Simulation summary

At the PBEsol level, Ge substituting for Sb (next to 3 Ga and 1 In) in InGa3PSb3 [P1] (1 in 12) shows a substitutional energy of 0.34 eV. According to HSE06, In at the Zn position (InZn) in Ni4Cu3Zn [I4/mmm] (1 out of 4) has a substitutional energy of -0.20 eV. At the PBEsol level, Bi at the Sn position (BiSn) in Au8Sn [I4/mmm] (1 out of 8) shows a substitutional energy of 0.56 eV. According to r2SCAN+rVV10, Ta at the vanadium position (Ta_V) in CsVN2 [Fd-3m] (1 out of 8) has a substitutional energy of -0.37 eV. At the r²SCAN level, Co at the Ga position (Co_Ga) (4-fold site) in Ga4VO8 [C2/m] (1 out of 8) shows a substitutional energy of 2.52 eV. At the PBEsol+D3 level, Bi at the Sb position (BiSb) (site 3 of 3) in In6P2AsSb3 [Pm] (1 out of 6) (remark: doubtful: it includes the strain energy of another functional's geometry) shows a substitutional energy of 0.37 eV. According to r²SCAN, In substituting for Sb in TiNb2Sb [P42/mmc] (1 in 8) has a substitutional energy of 1.19 eV. According to PET-OMat-S (machine-learned potential), Ti at the Zr position (TiZr) in MgZrPtAg [F-43m] (1 out of 8) has a substitutional energy of 0.41 eV. At the GAM level, As substituting for Se in Cu2HgGeS3Se [Cm] (1 in 4) (remark: doubtful: it includes the strain energy of another functional's geometry) shows a substitutional energy of 1.03 eV. According to mBEEF, Ge at the Ga position (GeGa) in Hf5Ga [Cmmm] (1 out of 6) (remark: doubtful: it includes the strain energy of another functional's geometry) has a substitutional energy of -0.06 eV. According to r2SCAN+rVV10, Ge substituting for P (site 1 of 2) in Al2PAs [R3] (1 in 8) has a substitutional energy of 1.92 eV. According to optB88-vdW, Br at the Te position (BrTe) (site 1 of 2) in Y8Bi3SbTe4 [R-3m] (1 out of 8) (remark: doubtful: it includes the strain energy of another functional's geometry) has a substitutional energy of 0.46 eV.